Calculations on the reaction Al-N + HCl → Al-Cl + H-N of one molecule with one Al-N bond in amorphous AlN (at one 1.9 Å bond picked as typical, with the attacked Al bonded to 4 N, and the leaving N to 4 Al at angles of 112°, 116° and 121° to the bond) with r2SCAN+rVV10 (remark: a learned potential made the glass; the molecule falls apart with no barrier; the attacked bond doesn't fully break) yield a calculated supercell band gap at Γ in the product state of 2.49 eV.

With HSE06 on r2SCAN+rVV10 geometries, we obtain for Y/Ta co-substituted Pca2₁ ZrO2 (Y on 6.25% of cation sites, Ta on 6.25% of cation sites) (-2% biaxially strained (001) film, disorder represented by a single Zr28Y2Ta2O64 SQS, concerted polarization flip along the tetragonal pathway) (remark: not checked against measurements) an energy barrier to polarisation reversal, ΔEb of 38.6 meV per formula unit.

With r2SCAN, we obtain for O interstitial defect in amorphous InGaZnO4, cooling rate = 270 K/ps (at a site where it rests at charge 0 as a peroxide ion, with O bonded to Zn at 2.00 Å, In at 2.09 Å, and O bonded to In at 2.12 Å, Zn at 2.27 Å, Zn at 2.32 Å) (remark: a learned potential made the glass; not checked against measurements, and a related check on crystals missed; a single hole may be bound too weakly; one site in one model; includes a lasting rearrangement of the glass) a double acceptor level (-/2-) below Ec of 0.41 eV and a double acceptor level (-/2-) above Ev of 0.72 eV.

With DD-r2SCAN + one-dimensional multiphonon theory with HSE06 coupling, we obtain for a Si-site vacancy (V_{Si}) in zinc-blende SiGe (chemically ordered alloy, total spin moment of 2 μ_B in the -2 charge state and 1 μ_B in the -3 charge state) (remark: the spin is unsure; such values missed their lab check badly, and real capture can be far faster) a direct multiphonon electron capture cross-section at room temperature, charge state -2 of 9.6e-19 cm².